Calculated properties

Crystal; Case; Theory; Remark; Result
clean anatase TiO2(101) surface; ordered monolayer of the carboxylic acid C9H18O2 (R-COOH → RCOO* + H*, R = octyl, H* on a surface anion), molecular coverage 3.45 nm⁻², 2 per periodic cell; optB88-vdW on rev-vdW-DF2 geometries; "this kind of calculation missed its lab check; such changes were mostly too negative"; change in work function on coating (the step in the vacuum level, with no band bending) -1.23 eV
unmodified ZrO2(001) in the monoclinic phase; ordered monolayer of the thiol C4H10S (R-SH → RS* + H*, R = butyl, H* on a surface anion), molecular coverage 3.73 nm⁻², 1 per periodic cell; rev-vdW-DF2; "this kind of calculation missed its lab check; such changes were mostly too negative; the surface may rebuild to a lower form"; change in work function on coating (the step in the vacuum level, with no band bending) -0.45 eV
unmodified iridium (111); ordered monolayer of the phosphonic acid C7H9O3P (R-PO(OH)2 → RPO3H* + ½ H2, R = benzyl), molecular coverage 3.93 nm⁻², 2 per periodic cell; rev-vdW-DF2; "this kind of calculation missed its lab check; such changes were mostly too negative"; change in work function on coating -2.27 eV